Calculated properties

r2SCAN predicts that Al2CHf4N (space group P-3m1, No. 164) has an EFG Vzz (Al) of -4.83 ×10²¹ V/m², an asymmetry parameter η of the Al EFG tensor of 0.00, a magnitude of CQ(Al) of 17.1 MHz, an Al NQR frequency ν_NQR (highest line) of 5.14 MHz, an EFG Vzz (C) of 0.47 ×10²¹ V/m² and an asymmetry parameter η of the C EFG tensor of 0.00.

r2SCAN predicts that Au2BiPd (space group P4/mmm, No. 123) has an EFG Vzz (Pd) of 5.56 ×10²¹ V/m², an asymmetry parameter η of the Pd EFG tensor of 0.00, a magnitude of CQ(Pd) of 88.7 MHz, a Pd NQR frequency ν_NQR (highest line) of 26.6 MHz, an EFG Vzz (Bi) of -39.9 ×10²¹ V/m² and an asymmetry parameter η of the Bi EFG tensor of 0.00.

r²SCAN+rVV10 gives C19H10ClNO4 (space group Cc, No. 9) an EFG Vzz (N) of -7.16 ×10²¹ V/m², an asymmetry parameter η of the N EFG tensor of 0.48, a magnitude of CQ(N) of 3.54 MHz, a N NQR frequency ν_NQR (highest line) of 3.08 MHz, an EFG Vzz (Cl) of 35.2 ×10²¹ V/m² and an asymmetry parameter η of the Cl EFG tensor of 0.20.

r2SCAN gives AlC2SnZr4 (space group P-6m2, No. 187) an EFG Vzz (Al) of -5.29 ×10²¹ V/m², an asymmetry parameter η of the Al EFG tensor of 0.00, a magnitude of CQ(Al) of 18.7 MHz, an Al NQR frequency ν_NQR (highest line) of 5.62 MHz, an EFG Vzz (Sn) of -32.1 ×10²¹ V/m² and an asymmetry parameter η of the Sn EFG tensor of 0.00.

r2SCAN predicts that GdAuZn2 (space group Cmcm) has an EFG Vzz (Gd) of 8.64 ×10²¹ V/m², an asymmetry parameter η of the Gd EFG tensor of 0.12, a magnitude of CQ(Gd) of 265 MHz, a Gd NQR frequency ν_NQR (highest line) of 133 MHz, an EFG Vzz (Zn) of -2.16 ×10²¹ V/m² and an asymmetry parameter η of the Zn EFG tensor of 0.71.

r2SCAN predicts that AcO2SSc (space group P4mm, No. 99) has an EFG Vzz (Sc) of 5.16 ×10²¹ V/m², an asymmetry parameter η of the Sc EFG tensor of 0.00, a magnitude of CQ(Sc) of 27.5 MHz, a Sc NQR frequency ν_NQR (highest line) of 5.89 MHz, an EFG Vzz (Ac) of 15.7 ×10²¹ V/m² and an asymmetry parameter η of the Ac EFG tensor of 0.00.

r²SCAN+rVV10 gives BaHgI4 (space group I41/amd) an EFG Vzz (Ba) of -0.62 ×10²¹ V/m², an asymmetry parameter η of the Ba EFG tensor of 0.00, a magnitude of CQ(Ba) of 3.52 MHz, a Ba NQR frequency ν_NQR (highest line) of 1.76 MHz, an EFG Vzz (I) of 43.1 ×10²¹ V/m² and an asymmetry parameter η of the I EFG tensor of 0.40.

r2SCAN predicts that Al2CaGe2Li2 (space group R-3m, No. 166) has an EFG Vzz (Ge) of -4.24 ×10²¹ V/m², an asymmetry parameter η of the Ge EFG tensor of 0.00, a magnitude of CQ(Ge) of 20.1 MHz and a Ge NQR frequency ν_NQR (highest line) of 3.35 MHz.

r2SCAN predicts that HfTi2Ga (space group Cmcm) has an EFG Vzz (Hf) of -10.9 ×10²¹ V/m², an asymmetry parameter η of the Hf EFG tensor of 0.24, a magnitude of CQ(Hf) of 884 MHz, a Hf NQR frequency ν_NQR (highest line) of 188 MHz, an EFG Vzz (Ga) of -2.21 ×10²¹ V/m² and an asymmetry parameter η of the Ga EFG tensor of 0.99.

r2SCAN gives CeRh2Sn (space group Amm2, No. 38) an EFG Vzz (Sn) of 10.7 ×10²¹ V/m² and an asymmetry parameter η of the Sn EFG tensor of 0.57.

r2SCAN predicts that CaNi (space group Pnma, No. 62) has an EFG Vzz (Ca) of -2.62 ×10²¹ V/m², an asymmetry parameter η of the Ca EFG tensor of 0.19, a magnitude of CQ(Ca) of 2.58 MHz, a Ca NQR frequency ν_NQR (highest line) of 0.552 MHz, an EFG Vzz (Ni) of 2.51 ×10²¹ V/m² and an asymmetry parameter η of the Ni EFG tensor of 0.11.

r²SCAN+U gives CoFeLaO6Sr (space group Cm, No. 8) an EFG Vzz (Sr) of -1.69 ×10²¹ V/m², an asymmetry parameter η of the Sr EFG tensor of 0.84, a magnitude of CQ(Sr) of 12.5 MHz, a Sr NQR frequency ν_NQR (highest line) of 1.95 MHz, an EFG Vzz (La) of -3.68 ×10²¹ V/m² and an asymmetry parameter η of the La EFG tensor of 0.89.

r²SCAN+rVV10 gives Ba2LaS6U (space group P21/c, No. 14) an EFG Vzz (Ba) of -5.03 ×10²¹ V/m², an asymmetry parameter η of the Ba EFG tensor of 0.20, a magnitude of CQ(Ba) of 28.7 MHz, a Ba NQR frequency ν_NQR (highest line) of 14.5 MHz, an EFG Vzz (La) of -1.76 ×10²¹ V/m² and an asymmetry parameter η of the La EFG tensor of 0.86.

r2SCAN predicts that GeHoNi (space group Pnma, No. 62) has an EFG Vzz (Ni) of 3.09 ×10²¹ V/m², an asymmetry parameter η of the Ni EFG tensor of 0.78, a magnitude of CQ(Ni) of 12.1 MHz, a Ni NQR frequency ν_NQR (highest line) of 6.65 MHz, an EFG Vzz (Ge) of 6.59 ×10²¹ V/m² and an asymmetry parameter η of the Ge EFG tensor of 0.26.

r²SCAN+rVV10 predicts that Y2SiBr2 (space group R-3m) has an EFG Vzz (Y) of 1.04 ×10²¹ V/m², an asymmetry parameter η of the Y EFG tensor of 0.00, an EFG Vzz (Si) of -0.35 ×10²¹ V/m², an asymmetry parameter η of the Si EFG tensor of 0.00, an EFG Vzz (Br) of -1.98 ×10²¹ V/m² and an asymmetry parameter η of the Br EFG tensor of 0.00.

r2SCAN gives Pd4Ti2Zn3 (space group C2/m, No. 12) an EFG Vzz (Ti) of 2.26 ×10²¹ V/m², an asymmetry parameter η of the Ti EFG tensor of 0.27, a magnitude of CQ(Ti) of 13.5 MHz and a Ti NQR frequency ν_NQR (highest line) of 2.87 MHz.

r2SCAN gives F6Ga3NaO2 (space group P-3m1, No. 164) an EFG Vzz (Na) of -0.71 ×10²¹ V/m², an asymmetry parameter η of the Na EFG tensor of 0.00, a magnitude of CQ(Na) of 1.78 MHz, a Na NQR frequency ν_NQR (highest line) of 0.891 MHz, an EFG Vzz (Ga) of -13.0 ×10²¹ V/m² and an asymmetry parameter η of the Ga EFG tensor of 0.05.

r2SCAN predicts that CCeFN2 (space group Cmcm, No. 63) has an EFG Vzz (F) of -4.60 ×10²¹ V/m² and an asymmetry parameter η of the F EFG tensor of 0.45.

r2SCAN predicts that CoPSc2 (space group P21/m, No. 11) has an EFG Vzz (Co) of 9.01 ×10²¹ V/m², an asymmetry parameter η of the Co EFG tensor of 0.20, a magnitude of CQ(Co) of 91.6 MHz, a Co NQR frequency ν_NQR (highest line) of 19.5 MHz, an EFG Vzz (P) of 1.24 ×10²¹ V/m² and an asymmetry parameter η of the P EFG tensor of 0.96.

r2SCAN gives OSe2SrV (space group C2/m, No. 12) an EFG Vzz (Sr) of 2.01 ×10²¹ V/m², an asymmetry parameter η of the Sr EFG tensor of 0.39, a magnitude of CQ(Sr) of 14.8 MHz, a Sr NQR frequency ν_NQR (highest line) of 2.44 MHz, an EFG Vzz (O) of -2.03 ×10²¹ V/m² and an asymmetry parameter η of the O EFG tensor of 0.12.

r2SCAN predicts that B6O16Si2Sr3 (space group P-1, No. 2) has an EFG Vzz (Si) of 1.36 ×10²¹ V/m² and an asymmetry parameter η of the Si EFG tensor of 0.75.

r2SCAN predicts that CuSc6S4 (space group Cmcm) has an EFG Vzz (Cu) of -3.19 ×10²¹ V/m², an asymmetry parameter η of the Cu EFG tensor of 0.07, a magnitude of CQ(Cu) of 17.0 MHz and a Cu NQR frequency ν_NQR (highest line) of 8.50 MHz.

r2SCAN gives AgIn8Sr2 (space group P4/mmm, No. 123) an EFG Vzz (Sr) of 0.37 ×10²¹ V/m², an asymmetry parameter η of the Sr EFG tensor of 0.00, a magnitude of CQ(Sr) of 2.70 MHz and a Sr NQR frequency ν_NQR (highest line) of 0.450 MHz.

r2SCAN gives Ca2O8Pt3 (space group C2/m, No. 12) an EFG Vzz (Ca) of -2.73 ×10²¹ V/m², an asymmetry parameter η of the Ca EFG tensor of 0.44, a magnitude of CQ(Ca) of 2.69 MHz and a Ca NQR frequency ν_NQR (highest line) of 0.565 MHz.